[r2SCAN+SOC + Boltzmann transport] LuCu2 [No. 74] (remark: the same calculation in r2SCAN missed its lab check): ρ_ph along the a axis at 673 K = 31.3 μΩ·cm, ρ_ph along the b axis at 673 K = 51.3 μΩ·cm, electrical resistivity due to phonon scattering at 673 K, current along c = 66.6 μΩ·cm, average electrical resistivity over crystal directions at 673 K, phonon scattering only = 45.1 μΩ·cm
[RPBE + Boltzmann transport] HfAu3 [No. 59], in the setting with a < b (remark: the same calculation in r2SCAN missed its lab check): ρ_ph along the a axis at 673 K = 56.7 μΩ·cm, ρ_ph along the b axis at 673 K = 36.3 μΩ·cm, electrical resistivity due to phonon scattering at 673 K, current along c = 81.2 μΩ·cm, average electrical resistivity over crystal directions at 673 K, phonon scattering only = 52.2 μΩ·cm